Calculated properties

PbSn2S2Se in Cmc21 by DFT-PBEsol -> vt (polycrystal) 1.847 km s⁻¹, Debye temperature from elastic constants 206.2 K
NaUO3 in Pnma, Cl substituting for O (4-fold site), 1 in 24 by DFT (r2SCAN) -> total spin moment per cell 9 μ_B, maximum spin magnetic moment on a single atom 1.293 μ_B
BaPdAg2 in R-3m, (10-10) surface, 8.0 Å film by DFT (LDA) (remark: doubtful: the cells may differ in a second way, such as a distortion that only some of them made, so their differences needn't come from the stated change) -> E_surf 1.13 J/m^2
La2AlSi in P2_1/m by DFT (r2SCAN) -> DOS within ~0.2 eV of EF 0.841 states/eV per atom
Ir3InAl2 (110) in P4/mmm, d_slab = 4.2 Å by hybrid DFT (HSE06) -> DOS within ~0.2 eV of EF 0.454 states/eV per atom
TiVO4 in C2/m, (001) surface, 12.3 Å film by hybrid DFT (HSE06) -> average nearest-neighbour interatomic distance 1.794 angstrom, z_max − z_min of the slab's atomic positions 12.40 angstrom, smallest interatomic separation 1.552 angstrom
Ta2Te2Se in C2/m, two-dimensional structure, 2-layer slab by SOGGA -> workfunction 4.71 eV
V2Co2Zn in P4/mbm by BEEF-vdW -> DOS within ~0.2 eV of EF 0.783 states/eV per atom
KNa2H3Cl6 in C2/m by PET-OMAD-S (machine-learned potential) -> atomic volume 25.2 Å³ per atom
ordered Al2Te2.5S0.5 in Cm by DFT (r2SCAN) -> me* 0.37 m_e
TiMo3Si2C6 in P3m1, Ti-site vanadium, 1 out of 4 by r²SCAN+SOC -> DOS within ~0.4 eV of EF 0.435 states/eV per atom
TiCuAl (11-20) in P-6m2, d_slab = 8.4 Å by hybrid DFT (HSE06) -> DOS within ~0.2 eV of EF 0.633 states/eV per atom
ordered Ga1.5Al0.5NAs (010) in Cm, d_slab = 5.3 Å by hybrid DFT (HSE06) -> electron affinity 4.03 eV
NbVF6 in Fm-3m by DFT-PBEsol (remark: not the ground state) -> DOS within ~0.4 eV of EF 0.695 states/eV per atom, spin polarization P close to the Fermi level -36.11 %, maximum spin magnetic moment on a single atom 2.052 μ_B
NbMnPt14 in P4/mmm, neutral missing Pt atom (site 2 of 5), calculated in a cell of 32 atoms by hybrid DFT (HSE06) (remark: doubtful) -> total spin moment per cell 15.29 μ_B
SnSe2 in R-3m, sheet, 1 layer by HSE06+D3 -> ionization potential (IP) 6.56 eV
MgIn2GeO6 in R3, neutral antisite Mg on the In sublattice (site 1 of 2), 40-atom cell, μi = μi(pure element) by SevenNet-0 (machine-learned potential) -> energy of formation -1.44 eV
CsRbAuP in Ama2 by DFT (r2SCAN) -> atomic volume 33.4 Å³ per atom
ordered Cs0.5Rb0.5AuS2 in P4/m by DFT-PBEsol -> bulk modulus B 26 GPa
Mg3TiCoRh3 in I2_12_12_1 by MACE-MPA-0 (machine-learned potential) -> arithmetic mean of the Voigt and Reuss shear moduli 60.47 GPa, VRH-averaged elastic modulus E 156.7 GPa, highest Γ-point phonon frequency of the simulation cell 332.5 cm-1, enthalpy of mixing ΔH_mix from the P4/mmm end members Mg3TiRh4 and Mg3TiCo4 1.447 meV/atom, Poisson's ratio (Hill) 0.296, longitudinal acoustic velocity (polycrystalline average) 5.500 km s⁻¹
Ti5AgAl4 in P4/mmm, neutral missing Al atom (site 1 of 2), calculated in a cell of 40 atoms by DFT-PBEsol -> DOS within ~0.4 eV of EF 0.956 states/eV per atom
K3F2Br (100) in Immm, d_slab = 4.3 Å by hybrid DFT (HSE06) -> calculated smallest direct gap 5.160 eV
TaMo3 (110) in Fm-3m, d_slab = 8.9 Å by DFT-PBEsol -> workfunction 4.67 eV
Ag2ZnF5 in Cmcm by SevenNet-l3i5 (machine-learned potential) -> atomic volume 16.4 Å³ per atom
fluorite-type CoSi2, Co-site Cd, 1 out of 16 by DFT-PBEsol -> substitution energy 3.82 eV
Ta2Mo4BC3 in Amm2 by DFT (LDA) -> DOS within ~0.4 eV of EF 0.550 states/eV per atom
Hf2ZrSiC4 in P3m1, (11-20) surface, 5.2 Å film by HSE12s (remark: doubtful: it includes the strain energy of another functional's geometry) -> E_surf 1.91 J/m^2
NbW4MoC6 in P-6m2, neutral Mo-on-W antisite (site 2 of 2), 48-atom cell, from the pure elements by hybrid DFT (HSE06) (remark: doubtful: it includes the strain energy of another functional's geometry) -> energy of formation 0.05 eV
MgSnN2 in I-42d, (110) surface, 8.5 Å film by DFT-PBEsol -> E_surf 1.73 J/m^2
MoPt2Si3 in Pmc2_1, Si-site In (next to 1 Mo, 5 Pt and 2 Si), 1 out of 12 by DFT (r2SCAN) -> a 3.501 angstrom, cell parameter along the b axis 9.316 angstrom, c-axis lattice parameter 5.538 angstrom, doped-site bond distance d_avg, averaged over the 8 nearest neighbours 2.727 angstrom, relative change in volume per atom 2.292 %
AuCu in I41/amd, (101) surface, 10.3 Å film by HSEsol+SOC -> calculated E_gap 0.00 eV
rock-salt PuSb by optPBE-vdW -> DOS within ~0.2 eV of EF 3.533 states/eV per atom, mean carrier speed at the Fermi energy 0.745 10⁵ m/s, spin polarization P close to the Fermi level 97.44 %, maximum spin magnetic moment on a single atom 5.057 μ_B; vs experimental value: ordered moment 0.75 μB (NaCl type, for Pu, ferromagnetic phase)